Q: What does HSE06 give for Cl substituting for O in alpha-GaPO4 (Wyckoff site 6c, atomic coordinates 0.13, 0.73, 0.8)?
A: The (1+/1−) charge transition level above the VBM is 4.94 eV and the (1+/1−) charge transition level below the CBM is 1.75 eV.

Task: estimate the r²SCAN result for a neutral Ge vacancy in barium manganese germanide (BaMn2Ge2) (space group I4/mmm, no. 139) (Ge-rich).
Answer: formation energy 2.23 eV